DFT results

Within HISS, CdB2ZrS3O3 (space group P1) is found to have an atomic volume of 17 Å3/atom. rhombohedral Sr4SSe3 (space group R-3m, rhombohedral) was studied in DFT-HSE06, where its theoretical Eg (direct) equals 3.725 eV. Within WC, Zr5Co (space group P4/mmm) (+4.5% shear strain between [100] and [001]) is found to have a density of states within about 0.2 eV of the Fermi energy of 1.094 states/eV per atom, an energy relative to the unstrained structure of 6.195 meV per atom and a shearing stress of 2.197 GPa. Within DFT-PBEsol, monoclinic KNa2POS3 (space group Cm, monoclinic) (+4.5% equibiaxial strain in (001), other strain components zero) is found to have an ε(0) of 10. tetragonal TiNbMoZn (space group P4mm, tetragonal) ([001] axis strained uniaxially by -2%) was studied in N12, where its density of states within about 0.2 eV of the Fermi energy equals 0.830 states/eV per atom, its mean magnitude of the group velocity on the Fermi surface equals 2.897 10⁵ m/s, its energy relative to the unstrained structure equals 3.451 meV per atom and its σ (uniaxial, tension positive) equals -3.249 GPa. Within DFT-r2SCAN, IrWO5 (space group I4mm) is found to have a density of states within about 0.2 eV of the Fermi energy of 0.389 states/eV per atom, a spin polarisation in the vicinity of the Fermi level of -56.73 % and a largest on-site spin moment of 1.131 μB. Within DFT-r2SCAN, orthorhombic Ag3NbSe2Te2 (space group Cmm2, orthorhombic) (remark: doubtful) is found to have an electron effective mass of 1.06 m_e. orthorhombic aluminium monoselenide (space group Immm, orthorhombic) was studied in DFT-r2SCAN, where its ρ_calc equals 4.369 g/cc, its average distance from each atom to its closest neighbor equals 2.719 Å and its mean interatomic distance between selenium and its 6 nearest neighbouring atoms equals 2.721 Å. Within DFT-r2SCAN, BaCaAu2Ag2 (space group C2/m) is found to have an a-axis lattice constant of 8.282 Å, a cell length b of 4.785 Å, a unit cell dimension c of 7.792 Å, a ρ_calc of 8.464 g/cc, an average distance from each atom to its closest neighbor of 2.965 Å and a mean interatomic distance between barium and its 14 nearest neighbouring atoms of 3.645 Å. Within AM05, tetragonal CdZn4STe4 (space group I-4, tetragonal) is found to have an atomic volume of 28 Å3/atom. tetragonal Pt2AgCu5 (space group P4/mmm, tetragonal) was studied in PET-OMat-S (machine-learned potential) (remark: without LO-TO splitting), where its highest-frequency Γ mode without LO–TO splitting equals 216 cm-1. Within r²SCAN+D3(BJ), trigonal Hf2SnS6 (space group P-3m1, trigonal) (P = 1.5 GPa) (remark: without LO-TO splitting) is found to have a highest-frequency Γ mode without LO–TO splitting of 370 cm-1. BaPb4SnS6 (space group C2/m) was studied in DFT-PBEsol, where its theoretical energy band gap equals 0.7 eV. Rb2K2OBr2 (space group I4/mmm) was studied in MACE-MPA-0 (machine-learned potential), where its E_form equals -1.6 eV/atom. orthorhombic In4AuSb4As (space group Imm2, orthorhombic) was studied in DFT (LDA) (remark: doubtful: it includes the strain energy of another functional's geometry), where its In4AuSb5–In4AuAs5 mixing energy (Imm2 endmembers as reference) equals 15.62 meV per atom. D022 vanadium trialuminide (biaxial ε∥ = +0.5%, (110) plane) was studied in AM05, where its density of states within about 0.2 eV of the Fermi energy equals 0.257 states/eV per atom, its mean magnitude of the group velocity on the Fermi surface equals 1.999 10⁵ m/s, its energy relative to the unstrained structure equals 0.718 meV per atom and its direction-averaged in-plane stress σip (positive for tension) equals 1.655 GPa.